Simulation summary

We ran PBEsol on bromine at the selenium position (site 2 of 3) in Hg₂Mg₂TeSe₃ (space group R3m) (1 in 12) and found that its substitution energy is -0.17 eV.
When tin at the arsenic position (site 2 of 5) in Al₆As₅Sb (space group P3m1) (1 in 20) is calculated with MACE-MPA-0 (machine-learned potential), the substitution energy is 1.72 eV.
We ran r²SCAN on germanium at the phosphorus position in Al₂NP (space group P3m1) (1 in 9) and found that its substitution energy is 2.54 eV.
We ran PET-OMat-S (machine-learned potential) on cadmium at the magnesium position in Ag₃Mg (space group I4/mmm) (1 in 8) and found that its substitution energy is 0.46 eV.
When cadmium at the gallium position (site 2 of 2) in Al₃Ga₂InN₆ (space group P3m1) (1 in 6) is calculated with SevenNet-l3i5 (machine-learned potential), the substitution energy is 3.17 eV.
We ran rev-vdW-DF2 on tantalum at the tungsten position in MoWSe₂S₂ (space group P6̄m2) (1 in 4) and found that its substitution energy is -0.94 eV.
When silicon at the arsenic position (site 1 of 3) in AlGa₃As₃Sb (space group Pmm2) (1 in 12) is calculated with LDA (remark: doubtful: it includes the strain energy of another functional's geometry), the substitution energy is 1.40 eV.
We ran RPBE on lead at the indium position in AlGaInSb₃ (space group P3m1) (under +1% of biaxial strain in the (0001) plane (on the ordered crystal's own axes), 1 in 4) (remark: doubtful: it includes the strain energy of another functional's geometry) and found that its substitution energy is 0.82 eV.